Simulation summary

At the r²SCAN+rVV10 level, CaTe<sub>4</sub>Y<sub>2</sub> (R-3m, rhombohedral) shows an enthalpy of formation of -1.7 eV/atom. According to r²SCAN+rVV10, AgCsMg<sub>2</sub>Te<sub>3</sub> (Ama2, orthorhombic) has a cell volume per atom of 36 Å³/atom. At the PBE level, Ca<sub>2</sub>Li<sub>2</sub>Sr (P4<sub>2</sub>/mnm, tetragonal) shows an enthalpy of formation of 0.0 eV/atom. At the r2SCAN level, AlSi<sub>2</sub>Zr<sub>2</sub> (P4/mbm, tetragonal) shows a calculated bandgap of 0.0 eV. At the r²SCAN+U fit to orders level, Mg4MnO5 (C2/m) (transition: Néel) shows a θ<sub>CW</sub> (fit to energies of magnetic configurations) of -102 K, a magnon bandwidth from energy mapping of 10 meV and a magnon velocity v<sub>m</sub> by energy-mapping analysis of 4.4 km/s. According to r2SCAN, Be<sub>4</sub>Ir<sub>9</sub>La<sub>2</sub>Pb<sub>2</sub> (P6/mmm, hexagonal) has a cell volume per atom of 18 Å³/atom. According to r²SCAN+U+rVV10, Cs2Cr2Cl5F (C2) has a highest magnetic moment on any atom of 3.47 μ_B, a saturation magnetisation μ_0M_s of 0.00 T and an energy gain of the FM state over the most stable alternative spin configuration of -14 meV per magnetic atom. According to PBE, AsGa<sub>2</sub>KMn (P4/nmm, tetragonal) has a density of 4.70 g/cm3, a decomposition energy ΔE<sub>d</sub> (compound minus competing phases) of 100 meV atom⁻¹, a cohesive energy of 2.82 eV/atom and a DOS at the Fermi level of 0.33 per eV per atom.